DFT results

When ZrWAl6 (C2/m) (under +1% of biaxial strain in the (001) plane ({101} on the underlying tetragonal axes)) is calculated with PBEsol, the electronic density of states near the Fermi level (within about 0.4 eV) is 0.330 states/eV per atom.

We ran r2SCAN on TiIrO4 (Pmmm) and found that its electronic density of states near the Fermi level (within about 0.4 eV) is 0.245 states/eV per atom.

We ran PBEsol on CoNi3Si8 (Pmmm) and found that its electronic density of states near the Fermi level (within about 0.4 eV) is 0.195 states/eV per atom.

When Mo4O2Se3Te3 (Pm) is calculated with rev-vdW-DF2, the electronic density of states near the Fermi level (within about 0.4 eV) is 0.366 states/eV per atom.

When C40 niobium disilicide is calculated with PBE, the electronic density of states near the Fermi level (within about 0.4 eV) is 0.330 states/eV per atom.

We ran LAK on NbSi3C4 (R3m) (remark: doubtful: the average over energy may be far from the value at the Fermi level itself, and can even change the other way) and found that its electronic density of states near the Fermi level (within about 0.4 eV) is 0.252 states/eV per atom.

We ran PBE on In substituting for Sn (site 2 of 2) in AgCuNiSn (Pmm2) (12.5% In) and found that its electronic density of states near the Fermi level (within about 0.4 eV) is 0.427 states/eV per atom.

We ran LDA on neutral Vac(As) (site 1 of 3) in In6PAs3Sb2 (P3m1) (36-atom cell) and found that its electronic density of states near the Fermi level (within about 0.4 eV) is 0.466 states/eV per atom.

We ran PBEsol on CoAu (P4/mmm) and found that its electronic density of states near the Fermi level (within about 0.4 eV) is 1.324 states/eV per atom, its spin polarization P close to the Fermi level is -76.25 %, its largest atomic spin magnetic moment is 1.737 μB and its mixing energy relative to Au and Co in the Fm-3m structure is 282.9 meV/atom.

We ran r2SCAN on a neutral H interstitial in SnGe3 (R3m) (28-atom cell) and found that its electronic density of states near the Fermi level (within about 0.4 eV) is 0.135 states/eV per atom.

We ran LDA on a neutral N vacancy (next to 5 Nb and 1 Ta) in TaNb3N4 (Pmm2) (32-atom cell) and found that its electronic density of states near the Fermi level (within about 0.4 eV) is 0.295 states/eV per atom.

We ran GFN1-xTB (tight binding) on Zr substituting for Ti in corundum-type Ti2O3 (R-3c) (6.25% Zr) and found that its electronic density of states near the Fermi level (within about 0.4 eV) is 1.396 states/eV per atom.